First-principles data

At the WC level, Na2LiMnH6 (P-3m1) shows a calculated energy band gap of 0.00 eV.

According to MVS, CdBiO2F (P2_1/m) has a calculated energy band gap of 3.32 eV.

According to DFT-HSE06, Ga6PAs5 (C2) (+2% [100] uniaxial strain) has a calculated energy band gap of 1.35 eV.

According to DFT-PBEsol, Sr2Si3 (Cmcm) (+2.4% biaxial strain in the (001) plane, other dimensions held) has a calculated energy band gap of 0.00 eV.

At the TPSSh level, Al7P4Sb3 (R3) ((11-20) biaxial strain, ε = -1%) shows a calculated energy band gap of 1.72 eV.

At the BEEF-vdW level, HfZrCu2Ga2 (P-6m2) (-0.5% uniaxial strain along [0001]) shows a calculated energy band gap of 0.00 eV.

At the DFT (LDA) level, C6H4S4 (P2_1/c) (under 3 GPa) shows a calculated energy band gap of 0.92 eV.

According to DFT-HSE06, Cs4Pb4I3Cl9 (Pm) (+2% biaxial strain in the (100) plane) has a calculated energy band gap of 3.43 eV.

At the DFT-r2SCAN level, Na2MoF6 (P-31m) (remark: doubtful) shows a calculated energy band gap of 0.00 eV.

According to N12, LiBa2CuAs2 (P-6m2) has a calculated energy band gap of 0.40 eV.

At the rVV10 level, C16H4I4P4 (P-1) (under 1.5 GPa) shows a calculated energy band gap of 0.94 eV.

At the r2SCAN-L level, Sc3CuO (P4/mbm) shows a calculated energy band gap of 0.00 eV.